single Cu adatom on the Cu/W(110) surface alloy with 25% Cu in the top layer / r2SCAN+rVV10 (remark: the added element's arrangement is assumed) / adatom–W bond length (shortest) at the lowest-barrier diffusion transition state: 2.47 angstrom / transition-state height above the clean surface's topmost atom, for the lowest-barrier hop: 2.03 angstrom / QTAIM (Bader) charge at the saddle point of the lowest-barrier hop: -0.21 e / Hirshfeld spin moment (absolute value) of the diffusing adatom at the top of the lowest hopping barrier: 0.00 μB